First-principles data

With PET-OMAD-S (machine-learned potential), we obtain for Zn4LaCd (P4/mmm) (remark: without LO-TO splitting) a highest zone-center phonon frequency of 153 cm⁻¹.
With DFT-PBEsol, we obtain for NaGdSe2 (R-3m) (-1.6% biaxial strain in the (0001) plane) a largest spin moment on one atom of 6.937 μB, an energy relative to the unstrained cell of 3.857 meV/atom and a mean in-plane stress, positive in tension of -1.549 GPa.
Calculations on AlCu₄Mg (F-43m, No. 216) (cell parameters taken from MgCu₄In) with rVV10 yield a density of states within about 0.2 eV of the Fermi level of 0.485 states/eV per atom.
Calculations on ZnBe₂Se₃ (Cc, No. 9) with DFT-HSE06 yield a calculated smallest direct gap of 3.860 eV.
Calculations on Al₅P₄Sb (R3m, No. 160) (biaxially strained by -0.5% in the (0001) plane) with DFT-r2SCAN yield a volume of 21.9 Å³ per atom.
With DFT (LDA), we obtain for NaCl-type BaO (biaxially strained by +0.5% in the (001) plane) a volume of 20.5 Å³ per atom.
Calculations on CaAg2SiSTe3 (Cm) with DFT-r2SCAN yield a mean electron effective mass of 0.22 electron masses.
With DFT (LDA), we obtain for half-Heusler PtHfGe (at p = 5 GPa) a volume of 18.0 Å³ per atom.